Formula & Case & Theory & Remark & Reaction energy at infinite separation of the adsorbed species [eV] \\
\hline
elementary step H$_2$O* → OH* + H* on CH$_2$CHCH$_2$-covered Rh(211) with 2.8 preadsorbed CH$_2$CHCH$_2$ per nm² & 1.07 nm² of surface per periodic cell & r2SCAN+rVV10//rev-vdW-DF2 & not checked against measurements; the slab's lower magnetic state isn't used & -0.32 \\
reaction Ir(cod)(Cp)* → Ir(cod)* + (Cp)* on Ir(211) & cod: 1,5-cyclooctadiene & r2SCAN+rVV10//rev-vdW-DF2 & this method puts whole depositions too far uphill; an adsorbate's ring lies on the surface, and has nearly left its metal & -2.07 \\